Computed values

When BaMg2BiSb in P3m1 (at 600 K) is calculated with r2SCAN+rVV10, the frequency ω at which the normalized cumulative κ_L of 100 nm grains reaches 50% is 49 cm-1 and the frequency ω at which the normalized cumulative κ_L of 100 nm grains reaches 90% is 83 cm-1.

We ran r2SCAN+U on monoclinic Cu1 Ni1 O7 P2 in C2, #5 (evaluated at temperature T = 300 K) and found that its frequency ω at which the normalized cumulative κ_L of 100 nm grains reaches 50% is 163 cm-1 and its frequency ω at which the normalized cumulative κ_L of 100 nm grains reaches 90% is 386 cm-1.

We ran r2SCAN+U on monoclinic Ag1 Fe1 O8 Se2 in C2/m, #12 (evaluated at temperature T = 300 K) and found that its frequency ω at which the normalized cumulative κ_L of 100 nm grains reaches 50% is 82 cm-1 and its frequency ω at which the normalized cumulative κ_L of 100 nm grains reaches 90% is 331 cm-1.

When orthorhombic Ca1 S4 Sc2 in Pnma, #62 (evaluated at temperature T = 600 K) is calculated with r2SCAN, the frequency ω at which the normalized cumulative κ_L of 100 nm grains reaches 50% is 82 cm-1 and the frequency ω at which the normalized cumulative κ_L of 100 nm grains reaches 90% is 237 cm-1.

When Cu2ScGaO4 in P-3m1 (at 600 K) is calculated with r2SCAN, the frequency ω at which the normalized cumulative κ_L of 100 nm grains reaches 50% is 120 cm-1 and the frequency ω at which the normalized cumulative κ_L of 100 nm grains reaches 90% is 347 cm-1.

When rhombohedral Al8 C3 N4 in R-3m, #166 (evaluated at temperature T = 300 K) is calculated with r2SCAN, the frequency ω at which the normalized cumulative κ_L of 100 nm grains reaches 50% is 227 cm-1 and the frequency ω at which the normalized cumulative κ_L of 100 nm grains reaches 90% is 384 cm-1.

We ran r2SCAN on orthorhombic B2 Ba2 Mg2 O10 Te1 in Cmce, #64 (evaluated at temperature T = 600 K) and found that its frequency ω at which the normalized cumulative κ_L of 100 nm grains reaches 50% is 79 cm-1 and its frequency ω at which the normalized cumulative κ_L of 100 nm grains reaches 90% is 327 cm-1.

We ran r2SCAN on monoclinic O6 Pd2 Sr3 in C2/c, #15 (evaluated at temperature T = 300 K) and found that its frequency ω at which the normalized cumulative κ_L of 100 nm grains reaches 50% is 73 cm-1 and its frequency ω at which the normalized cumulative κ_L of 100 nm grains reaches 90% is 185 cm-1.

We ran r2SCAN on Ca2NAt in R-3m (at 300 K) and found that its frequency ω at which the normalized cumulative κ_L of 100 nm grains reaches 50% is 66 cm-1 and its frequency ω at which the normalized cumulative κ_L of 100 nm grains reaches 90% is 213 cm-1.

We ran r2SCAN on rhombohedral Cr3 Cu2 Hf1 Se8 in R-3m, #166 (evaluated at temperature T = 600 K) and found that its frequency ω at which the normalized cumulative κ_L of 100 nm grains reaches 50% is 42 cm-1 and its frequency ω at which the normalized cumulative κ_L of 100 nm grains reaches 90% is 119 cm-1.

When monoclinic Mg2 O8 Rh3 in C2/m, #12 (evaluated at temperature T = 300 K) is calculated with r2SCAN, the frequency ω at which the normalized cumulative κ_L of 100 nm grains reaches 50% is 97 cm-1 and the frequency ω at which the normalized cumulative κ_L of 100 nm grains reaches 90% is 208 cm-1.

We ran r2SCAN+rVV10 on NdYb3S6 in P21/m (at 300 K) and found that its frequency ω at which the normalized cumulative κ_L of 100 nm grains reaches 50% is 56 cm-1 and its frequency ω at which the normalized cumulative κ_L of 100 nm grains reaches 90% is 105 cm-1.

When trigonal Ca1 F6 Sr1 Zn1 in P-31c, #163 (evaluated at temperature T = 300 K) is calculated with r2SCAN, the frequency ω at which the normalized cumulative κ_L of 100 nm grains reaches 50% is 51 cm-1 and the frequency ω at which the normalized cumulative κ_L of 100 nm grains reaches 90% is 178 cm-1.

When tetragonal Ag1 Na1 O1 in I4/mmm, #139 (evaluated at temperature T = 300 K) is calculated with r2SCAN, the frequency ω at which the normalized cumulative κ_L of 100 nm grains reaches 50% is 60 cm-1 and the frequency ω at which the normalized cumulative κ_L of 100 nm grains reaches 90% is 241 cm-1.

We ran r2SCAN on hocartite (Ag₂FeSnS₄) (evaluated at temperature T = 300 K) and found that its frequency ω at which the normalized cumulative κ_L of 100 nm grains reaches 50% is 44 cm-1 and its frequency ω at which the normalized cumulative κ_L of 100 nm grains reaches 90% is 151 cm-1.

We ran r2SCAN on Y3NS3 in Pnma (at 600 K) and found that its frequency ω at which the normalized cumulative κ_L of 100 nm grains reaches 50% is 68 cm-1 and its frequency ω at which the normalized cumulative κ_L of 100 nm grains reaches 90% is 241 cm-1.

We ran r2SCAN on trigonal Ba3 O9 Sn2 Zr1 in P-3m1, #164 (evaluated at temperature T = 600 K) and found that its frequency ω at which the normalized cumulative κ_L of 100 nm grains reaches 50% is 106 cm-1 and its frequency ω at which the normalized cumulative κ_L of 100 nm grains reaches 90% is 298 cm-1.

We ran r2SCAN on spinel zinc thiochromite in Fd-3m, #227 (evaluated at temperature T = 600 K) and found that its frequency ω at which the normalized cumulative κ_L of 100 nm grains reaches 50% is 81 cm-1 and its frequency ω at which the normalized cumulative κ_L of 100 nm grains reaches 90% is 190 cm-1.

We ran r2SCAN+U on monoclinic Ba1 Mo2 O14 P4 in C2/c, #15 (evaluated at temperature T = 300 K) and found that its frequency ω at which the normalized cumulative κ_L of 100 nm grains reaches 50% is 66 cm-1 and its frequency ω at which the normalized cumulative κ_L of 100 nm grains reaches 90% is 231 cm-1.

When trigonal Cd1 Cl6 Pt1 in P-31c, #163 (evaluated at temperature T = 300 K) is calculated with r2SCAN+rVV10, the frequency ω at which the normalized cumulative κ_L of 100 nm grains reaches 50% is 32 cm-1 and the frequency ω at which the normalized cumulative κ_L of 100 nm grains reaches 90% is 69 cm-1.

We ran r2SCAN on hexagonal Ba1 La1 N7 Si4 in P6₃mc, #186 (evaluated at temperature T = 600 K) and found that its frequency ω at which the normalized cumulative κ_L of 100 nm grains reaches 50% is 76 cm-1 and its frequency ω at which the normalized cumulative κ_L of 100 nm grains reaches 90% is 513 cm-1.

We ran r2SCAN on Ba2Zn2As2O in C2/m (at 300 K) and found that its frequency ω at which the normalized cumulative κ_L of 100 nm grains reaches 50% is 54 cm-1 and its frequency ω at which the normalized cumulative κ_L of 100 nm grains reaches 90% is 117 cm-1.

We ran r2SCAN+U on triclinic Ca2 Mn1 O6 Sb1 in P-1, #2 (evaluated at temperature T = 300 K) and found that its frequency ω at which the normalized cumulative κ_L of 100 nm grains reaches 50% is 90 cm-1 and its frequency ω at which the normalized cumulative κ_L of 100 nm grains reaches 90% is 300 cm-1.

When monoclinic Ag1 Ge1 O6 Te1 in C2/c, #15 (evaluated at temperature T = 600 K) is calculated with r2SCAN, the frequency ω at which the normalized cumulative κ_L of 100 nm grains reaches 50% is 77 cm-1 and the frequency ω at which the normalized cumulative κ_L of 100 nm grains reaches 90% is 270 cm-1.